DFT results

r2SCAN+SOC run on C₄Mo₃Ti₄Zr (space group #160) finished: electronic DOS in a window of about ±0.4 eV centered on the Fermi energy = 0.798 states/eV per atom
HSE06+BSE run on B₂Ba₂O₆Sr (space group #166) finished: n at 589 nm including e–h interaction = 1.879
OFR2 run on CrNTa (space group #129), in the ZrCrN lattice finished: electronic DOS in a window of about ±0.2 eV centered on the Fermi energy = 0.434 states/eV per atom
PET-OMat-S (machine-learned potential) run on BPt₂ (space group #194), (0001) biaxial strain, ε = +1.5% (remark: without LO-TO splitting) finished: highest optical phonon frequency at Γ = 438 1/cm
DFT-r2SCAN run on BiCsS₂ (space group #160) finished: mh* (harmonic average over directions) = 1.628 m0, G_VRH = 21.07 GPa, Young's modulus (Voigt–Reuss–Hill average) = 53.75 GPa, C11 = 66.51 GPa, C12 = 25.55 GPa
SevenNet-l3i5 (machine-learned potential) run on O₈TiZn₆ (space group #225) finished: enthalpy of formation = -1.61 eV/atom
SevenNet-l3i5 (machine-learned potential) run on AuBr₃IKRb (space group #6) (remark: without LO-TO splitting) finished: highest optical phonon frequency at Γ = 176 1/cm
DFT-PBEsol run on NbW (space group P4/nmm) finished: electronic DOS in a window of about ±0.2 eV centered on the Fermi energy = 0.568 states/eV per atom, average Fermi velocity = 7.573 10⁵ m/s, G_VRH = 98.25 GPa, Young's modulus (Voigt–Reuss–Hill average) = 260.4 GPa, C11 = 419.4 GPa, C12 = 169.4 GPa
DFT-r2SCAN run on SiC (space group I212121), +1% biaxial strain in the (001) plane finished: lattice constant a = 4.422 Å, lattice parameter b = 4.521 Å, c-axis length = 8.902 Å, calculated density = 2.993 g/cc, average nearest-neighbor distance = 1.811 Å, minimum distance from Si to its nearest neighbors = 1.920 Å [measured: unstrained SiC (4H, P63mc): density = 3.208 g/cm³ (288 K)]
DFT-PBEsol run on Cd3HgMn2Te6 (space group P3m1), on the lattice of Cd3HgZn2Te6 finished: net magnetization = 0.83 Bohr magnetons per atom
PET-OMat-S (machine-learned potential) run on Ga₂HgLaPd (space group #22) finished: volume per atom = 21.5 Å3/atom
HISS run on GeHf₂ (space group #140), (001) biaxial strain, ε = -1% finished: electronic DOS in a window of about ±0.2 eV centered on the Fermi energy = 0.333 states/eV per atom, strain energy per atom = 3.708 meV per atom, mean biaxial stress (tension positive) = -2.858 GPa
DFT-r2SCAN run on Zn4Pb2Se4TeS (space group Cm) finished: mh* (harmonic average over directions) = 1.034 m0
DFT-r2SCAN run on AsIn₄NP₂ (space group #160) finished: lowest Γ-point phonon frequency excluding acoustic modes (imaginary reported as negative) = 37.45 1/cm
AM05 run on CsF₆KLuNa (space group #82) (remark: doubtful: it includes the strain energy of another functional's geometry) finished: enthalpy of mixing ΔH_mix from the I4/m end members K₂NaLuF₆ and Cs₂NaLuF₆ = 7.725 meV per atom
mBEEF run on InLi₅O₄ (space group #10) finished: average electron effective mass = 0.56 m0
MS1 run on GeLa₂Ni₈Si (space group #71) finished: electronic DOS in a window of about ±0.4 eV centered on the Fermi energy = 0.612 states/eV per atom
rVV10 run on Bi₂Ge₂S₅ (space group #164) finished: volume per atom = 24.3 Å3/atom
DFT-r2SCAN run on Al₂AsP (space group #115), under uniaxial strain of +2.4% in the [001] direction finished: lattice constant a = 3.911 Å, c-axis length = 5.707 Å, calculated density = 3.041 g/cc, average nearest-neighbor distance = 2.407 Å, minimum distance from As to its nearest neighbors = 2.448 Å, maximum first-shell As–neighbour separation r_max = 2.448 Å
DFT-PBEsol run on GeHf (space group #194) (remark: doubtful) finished: free-carrier plasma energy in the ab plane = 2.408 eV
TM run on EuZn2GaSi (space group I4mm) finished: enthalpy of formation = -0.49 eV/atom
DFT-r2SCAN run on BeHg₂SeTe₂ (space group #44), external pressure of 3 GPa finished: lattice constant a = 4.162 Å, lattice parameter b = 4.218 Å, c-axis length = 18.59 Å, calculated density = 7.576 g/cc, average nearest-neighbor distance = 2.544 Å, avg. NN distance at the Be site (4 neighbors) = 2.390 Å
EAM (force field) run on AgCo₈Pd (space group #12) finished: aggregate shear-wave velocity VS = 2.344 km/s, θD^el = 340.8 K
PET-OMat-S (machine-learned potential) run on As₂CaMgNa₂ (space group #115) finished: volume per atom = 26.6 Å3/atom